Calculated properties

Compound & Symmetry & System & Theory & Remark & Result \\
\hline
tetragonal KLi$_2$PS$_4$ & I$\bar{4}$2m, no. 121 & neutral Li antisite on the P site, 32-atom cell, chemical potentials of the pure elements & optB86b-vdW & doubtful: it includes the strain energy of another functional's geometry & E$_{form}$ 2.74 eV \\
D88 pentatitanium trisilicide & - & Ge at the Si position, substitution level 1/12 & DFT-PBEsol & - & near-Fermi-level density of states (DOS, window half-width ≈ 0.4 eV) 0.690 states/eV per atom \\
orthorhombic MnFe$_2$Al & Immm, no. 71 & Cd at the Al position, +0.75% (100) biaxial strain ({110} of the parent cubic lattice), 1 out of 8 replaced & DFT-PBEsol & - & substitution energy E$_{sub}$ 3.11 eV \\
orthorhombic SrCaPt$_2$Cd & Imm2, no. 44 & (010) surface plane, 8.8 Å thick & SevenNet-0 (machine-learned potential) & - & surface energy per unit area 0.73 J m⁻² \\
monoclinic Al$_3$InBP$_5$ & Cm, no. 8 & - & HSE06@PBE & - & computed energy band gap 1.62 eV \\
rhombohedral Al$_3$Ni$_2$ & R$\bar{3}$m, no. 166 & (0001) surface plane, 9.9 Å thick & DFT-PBEsol & - & surface energy per unit area 1.19 J m⁻² \\
tetragonal BaZn$_2$Ga$_2$ & P4/nmm, no. 129 & (100) surface plane, 9.0 Å thick & DFT-PBE & - & surface energy per unit area 0.72 J m⁻² \\
Tl2Ti2AsPSe10 & Cm & - & PBE0 & - & computed energy band gap 2.34 eV \\
trigonal HfTiS$_2$Se$_2$ & P3m1, no. 156 & Bi at the Se position (next to 3 Hf), substitution level 1/8 & DFT (LDA) & - & computed HOMO-LUMO energy gap ΔE$_{HL}$ 0.000 eV \\
Ta2WSi6 & C222 & Sn substituting for Si (next to 9 Si, 2 Ta and 3 W), 4.17% Sn & DFT-PBEsol & - & near-Fermi-level density of states (DOS, window half-width ≈ 0.4 eV) 0.284 states/eV per atom \\
orthorhombic Ni$_2$GaAs & Pmn2$_1$, no. 31 & (100) surface plane, 6.9 Å thick & DFT-PBE & - & surface energy per unit area 1.20 J m⁻² \\
orthorhombic WRuO$_4$ & Cmmm, no. 65 & - & DFT-PBEsol & - & ΔH$_f$ -1.59 eV per atom \\